Simulation summary

Compound & Space group & System & Theory & Remark & Result & experiment \\
\hline
LuZrO$_{3}$F & P2$_{1}$, #4 & - & DD-r2SCANH with spin-orbit coupling & - & theoretical band gap E$_{g}$ 6.60 eV & - \\
InSb (indium antimonide) & R-3m, #166 & start: HSE06 & G0W0@HSE06 with spin-orbit coupling & - & G0W0 class margin 0.12 eV; E$_{inv}$ (G0W0, negative for inverted bands) 0.12 eV; lasting inversion energy from one-shot GW 0.12 eV & - \\
BN$_{2}$ & Pa-3, #205 & - & r²SCAN & - & modulus of elasticity in shear 204 GPa; Young modulus 507 GPa & - \\
ScNbCu$_{2}$Al$_{2}$ & I-42d, #122 & - & r²SCAN & - & cell volume per atom 17.2 Å³ per atom & - \\
NbAsO$_{3}$ & P2$_{1}$, #4 & - & r2SCAN+rVV10 & - & calculated density 4.98 g/cm3; energy above the lowest-energy combination of other phases 39 meV per atom; crystal binding energy relative to isolated atoms 5.91 eV/atom; density of states at the Fermi level 0.01 per eV per atom & - \\
Mn3Te4 & Fd-3m & transition: Curie & r2SCAN fit to orders & from a doubtful fit & MFA Curie temperature from a fit to different magnetic orderings 608 K; Weiss constant from a fit to ordered spin states 489 K; spin-wave bandwidth (total-energy mapping method) 111 meV; magnon stiffness by total-energy mapping analysis 317 meV Å² & - \\
Zr2As2Te & P-3m1 & - & r2SCAN+rVV10 & - & E$_{form}$ -1.13 eV/atom & - \\
Zr$_{4}$Os$_{8}$Si$_{3}$B & Pm-3m, #221 & - & r²SCAN & - & bulk elastic modulus 258 GPa & - \\
InHf3N5 & C2/m & - & r²SCAN & - & E$_{form}$ -1.36 eV/atom & - \\
Nb$_{2}$SeO$_{6}$ & P-1, #2 & - & r2SCAN+rVV10 & - & cell volume per atom 13.5 Å³ per atom & - \\
Sr$_{2}$NiGa$_{5}$Si & Ama2, #40 & - & r²SCAN & - & E$_{form}$ -0.49 eV/atom & - \\
CaCoCrVSe6 & P1 & - & r²SCAN & - & E$_{form}$ -0.96 eV/atom & - \\
Mg$_{5}$V$_{3}$O$_{8}$ & Amm2, #38 & - & r2SCAN+U & - & E$_{form}$ -2.70 eV/atom & - \\
VNiC & P-1, #2 & - & r²SCAN & the magnetic order is undecided & net spin moment 0.21 Bohr magnetons per atom & - \\
BaNi$_{2}$As$_{2}$ & C2/m, #12 & non-spin-polarized & r²SCAN & - & E$_{form}$ -0.75 eV/atom & - \\
In2Te3 & C2/m & no spin & r2SCAN+rVV10 & - & E$_{form}$ -0.38 eV/atom & In2Te3 (cubic, F-43m): formation enthalpy -191.6 kJ/mol, or -0.3972 eV/atom (298 K) \\
Ag$_{2}$CuPO$_{4}$ & P2$_{1}$/c, #14 & - & r2SCAN+rVV10 & - & cell volume per atom 12.7 Å³ per atom & - \\
Ca$_{3}$Nb$_{4}$O$_{12}$F$_{2}$ & R-3m, #166 & - & r²SCAN & - & bulk elastic modulus 135 GPa & - \\
YMgIr$_{2}$CuZn & Cm, #8 & - & r²SCAN & - & theoretical band gap E$_{g}$ 0.00 eV & - \\
CuFe$_{3}$O$_{6}$ & Ia-3, #206 & - & r2SCAN+U & - & energy lowering from the most stable collinear to a non-collinear spin structure 0.0 meV per magnetic atom; energy gain of noncollinear order at fixed geometry 0.0 meV per magnetic atom; energy gain of noncoplanar order over the lowest coplanar or collinear state 0.0 meV per magnetic atom; E(trial's own order) − E(lowest order found, collinear or not) 2.3 meV per magnetic atom; m$_{net}$ per magnetic atom (spins free to rotate) 0.00 Bohr magnetons; magnetisation μ₀M with spins free to rotate 0.00 T & - \\
SrAlO2F & P1 & - & r²SCAN & - & theoretical smallest direct band-gap energy E$_{g}$,dir 4.48 eV & - \\
Rb6As2TeSe3S4 & P21/m & start: r²SCAN & GW (G0W0@r2SCAN) & - & theoretical band gap E$_{g}$ 3.69 eV & - \\
Mn$_{2}$MoGe & I4/mmm, #139 & - & r²SCAN & - & cell volume per atom 14.2 Å³ per atom & - \\
Ba$_{2}$TaO$_{5}$ & P-1, #2 & - & r²SCAN & - & cell volume per atom 15.6 Å³ per atom & - \\